a-SiO2 terminated by OH at an areal density of 4.1 nm⁻², band of the O-H stretch of hydrogen-bonded OH bonded to Si (the lower in wavenumber of 2 such; one mode per cell) at the reacting site before the step O-H* + O-MoCl4* → (O)2MoCl3* + HCl (earlier: MoCl5 binds at O-H and loses Cl as HCl), 1.5 nm² supercell; GGA-PBEsol (remark: not checked against measurements; one small patch, and a learned potential made the glass); integrated IR absorption intensity per cell, polarised along the surface normal 170 km/mol